DFT results

compound, symmetry, method, result, expt.
BaGd₂ZnO₅, #62, HSE06, theoretical Eg^dir 4.57 eV, -
C₁₅H₁₃CdN₃O₅S, #2, r2SCAN+rVV10, convex hull distance ΔE_hull 212 meV per atom; cohesive energy of the solid 5.03 eV per atom; D_calc 2.06 g cm⁻³, -
Rb₂Ni₂PdS₄, #69, r2SCAN, nearest-neighbour Ni–S distance 2.21 Å; nearest-neighbour Pd–S distance 2.35 Å; nearest-neighbour Rb–S distance 3.44 Å, -
NaAg₃ZrTe₄, #215, r2SCAN+rVV10, volume 31.9 Å³/atom, -
HoNiC₂, #38, r2SCAN, 44 component of the elastic stiffness tensor in Voigt notation 144 GPa; 55 component of the elastic stiffness tensor in Voigt notation 97.0 GPa; 66 component of the elastic stiffness tensor in Voigt notation 88.8 GPa, -
SrMgGa₃, #63, r2SCAN, Vzz(Sr) 0.57 ×10²¹ V/m²; η of the EFG at Sr 0.89; abs(CQ) for Sr 4.18 MHz; Sr NQR frequency ν_NQR (highest line) 0.649 MHz; Vzz(Mg) -1.48 ×10²¹ V/m²; η of the EFG at Mg 0.59, -
inverse spinel NiFe2O4, Imma, r2SCAN+U, 44 component of the elastic stiffness tensor in Voigt notation 85.3 GPa; 55 component of the elastic stiffness tensor in Voigt notation 90.3 GPa; 66 component of the elastic stiffness tensor in Voigt notation 60.6 GPa, -
4H-aluminum nitride, -, r2SCAN, r2SCAN band gap without spin-orbit coupling 4.67 eV, "AlN (4H, P63mc): band gap = 5.9 eV (film, 298 K, approximate value, epitaxial layer on 4H-SiC, reflectance spectra)"
Cu₂Au₂Si, #42, r2SCAN, partial DOS of Cu 3d states at EF per eV and Cu atom 0.057; partial DOS of Au 5d states at EF per eV and Au atom 0.046; partial DOS of Si 3p states at EF per eV and Si atom 0.23, -
Sn₆Te₅S, #12, r2SCAN+rVV10, heat of formation -0.29 eV per atom, -
Cs₃AgSn₂Cl₉, #164, r2SCAN+rVV10, partial DOS of Ag 4d states at EF per eV and Ag atom 0.26; partial DOS of Sn 5s states at EF per eV and Sn atom 0.61; partial DOS of Sn 5p states at EF per eV and Sn atom 0.086; partial DOS of Cl 3p states at EF per eV and Cl atom 0.20, -
La6SbP3S2, C2/m, r2SCAN+rVV10, partial DOS of La 5d states at EF per eV and La atom 0.48; partial DOS of La 4f states at EF per eV and La atom 0.071; partial DOS of Sb 5s states at EF per eV and Sb atom 0.002; partial DOS of Sb 5p states at EF per eV and Sb atom 0.12; partial DOS of P 3p states at EF per eV and P atom 0.065; partial DOS of S 3p states at EF per eV and S atom 0.049, -
ScCr₂C₂, #70, r2SCAN, Vzz(Sc) -5.82 ×10²¹ V/m²; η of the EFG at Sc 0.11; abs(CQ) for Sc 30.9 MHz; Sc NQR frequency ν_NQR (highest line) 6.62 MHz; Vzz(Cr) -2.97 ×10²¹ V/m²; η of the EFG at Cr 0.14, -
LaPdAuZn, #160, r2SCAN, 11 component of the elastic stiffness tensor in Voigt notation 140 GPa; 12 component of the elastic stiffness tensor in Voigt notation 73.0 GPa; 13 component of the elastic stiffness tensor in Voigt notation 65.9 GPa; 33 component of the elastic stiffness tensor in Voigt notation 109 GPa; 44 component of the elastic stiffness tensor in Voigt notation 27.5 GPa; 14 component of the elastic stiffness tensor in Voigt notation 2.1 GPa, -
Ba₂ScGeO₆, #225, r2SCAN, d ln M/d ln V 0.32; bulk modulus under hydrostatic loading 154 GPa, -
TiNb₁₁, #65, r2SCAN, shortest Nb–Nb distance 2.83 Å; nearest-neighbour Ti–Nb distance 2.87 Å, -